DFT results

We ran optB88-vdW//rev-vdW-DF2 on Al(N(CH3)2)I2* → AlI2* + N(CH3)2* on the Al-terminated γ-TiAl(110) surface (remark: the same calculation in rev-vdW-DF2 missed its lab check) and found that its activation barrier from the adsorbed reactant is 0.79 eV and its energy of the transition state relative to the gas-phase reactant is -1.84 eV.
When the reaction cyclo[C(CH3)(SiH)CHCHCHCH]* → cyclo[C(CH3)(Si)CHCHCHCH]* + H* on Si-terminated PtSi(011) (axes b < a < c) is calculated with r2SCAN+rVV10//rev-vdW-DF2 (remark: the same calculation in rev-vdW-DF2 missed its lab check), the activation barrier from the adsorbed reactant is 0.49 eV.